Relaxed structures from a DFT study of these cases:
- solid Fe(C5H4I)(C5H5) (C5H4I has SMILES Ic1cc[cH-]c1); molecular crystal
- gaseous Fe(C5H4I)(C5H5) (C5H4I has SMILES Ic1cc[cH-]c1)

They can include metastable forms, forms that only their symmetry keeps from distorting, and reference structures, such as a clean host or a free molecule. Many lattices were held, and may come from another functional.

The crystal (Fe(C5H4I)(C5H5)), relaxed in rev-vdW-DF2 with the lattice free:
{"group": "Pc", "cell": {"a": 6.282, "b": 9.66, "c": 15.104, "beta": 93.31}, "sites": [["C", "2a", 0.0587, 0.4926, 0.3432], ["C", "2a", 0.0939, 0.3801, 0.8905], ["C", "2a", 0.1268, 0.2656, 0.5266], ["C", "2a", 0.215, 0.4661, 0.6054], ["C", "2a", 0.2569, 0.4187, 0.3452], ["C", "2a", 0.2974, 0.3385, 0.5734], ["C", "2a", 0.3136, 0.3752, 0.9219], ["C", "2a", 0.4145, 0.4999, 0.894], ["C", "2a", 0.4481, 0.1495, 0.743], ["C", "2a", 0.5154, 0.0466, 0.682], ["C", "2a", 0.6124, 0.0641, 0.4014], ["C", "2a", 0.6248, 0.2414, 0.7602], ["C", "2a", 0.7011, 0.1565, 0.339], ["C", "2a", 0.7315, 0.0744, 0.6611], ["C", "2a", 0.772, 0.0369, 0.9268], ["C", "2a", 0.7984, 0.1953, 0.7102], ["C", "2a", 0.9148, 0.113, 0.3256], ["C", "2a", 0.937, 0.3477, 0.5286], ["C", "2a", 0.959, 0.0065, 0.8799], ["C", "2a", 0.9932, 0.4716, 0.5771], ["Fe", "2a", 0.1687, 0.4554, 0.471], ["Fe", "2a", 0.705, 0.0417, 0.793], ["H", "2a", 0.0214, 0.1593, 0.2797], ["H", "2a", 0.1072, 0.0654, 0.8839], ["H", "2a", 0.1383, 0.1661, 0.4934], ["H", "2a", 0.2812, 0.3169, 0.3166], ["H", "2a", 0.2918, 0.1566, 0.7702], ["H", "2a", 0.3038, 0.455, 0.1433], ["H", "2a", 0.3906, 0.2927, 0.9612], ["H", "2a", 0.4516, 0.0684, 0.4247], ["H", "2a", 0.4624, 0.3042, 0.582], ["H", "2a", 0.5805, 0.4715, 0.4092], ["H", "2a", 0.6187, 0.2419, 0.3046], ["H", "2a", 0.6261, 0.33, 0.8046], ["H", "2a", 0.7529, 0.123, 0.9723], ["H", "2a", 0.7805, 0.3208, 0.4988], ["H", "2a", 0.827, 0.014, 0.6173], ["H", "2a", 0.908, 0.4568, 0.3121], ["H", "2a", 0.9555, 0.2431, 0.7103], ["H", "2a", 0.9725, 0.3032, 0.903], ["I", "2a", 0.3176, 0.1097, 0.1248], ["I", "2a", 0.7822, 0.3689, 0.1093]]}

A free molecule (10 C, 1 Fe, 9 H and 1 I atoms), relaxed in rev-vdW-DF2:
21
pbc="F F F"
H 2.396 1.183 0.841
H 1.645 1.353 -1.757
H 0.189 1.549 2.377
H -1.016 1.86 -1.832
H -1.92 1.968 0.724
H -0.389 -1.616 2.311
H -2.496 -1.198 0.66
H 1.829 -1.975 0.772
H -1.589 -1.297 -1.907
I 1.658 -1.976 -2.617
C 1.393 1.398 0.479
C 0.998 1.5 -0.894
C 0.226 1.591 1.29
C -0.411 1.756 -0.934
C -0.889 1.812 0.417
C -0.356 -1.614 1.223
C -1.472 -1.393 0.349
C 0.817 -1.795 0.42
C -1 -1.435 -1.003
C 0.413 -1.68 -0.953
Fe -0.025 0.008 0.034

A free molecule (10 C, 1 Fe, 9 H and 1 I atoms), relaxed in rev-vdW-DF2:
21
pbc="F F F"
H -0.05 2.189 -1.786
H -1.7 2.268 0.363
H 2.32 1.139 -0.983
H -0.348 1.281 2.495
H 2.136 0.579 1.657
H -2.424 -1.149 0.975
H -2.24 -0.588 -1.668
H -0.026 -2.146 1.794
H 0.272 -1.236 -2.495
I 2.548 -2.581 -0.371
C 0.206 1.889 -0.772
C -0.665 1.932 0.364
C 1.459 1.339 -0.348
C 0.048 1.408 1.49
C 1.362 1.043 1.05
C -1.552 -1.319 0.346
C -1.455 -1.022 -1.052
C -0.291 -1.837 0.786
C -0.133 -1.353 -1.493
C 0.581 -1.853 -0.353
Fe -0.048 0.017 0
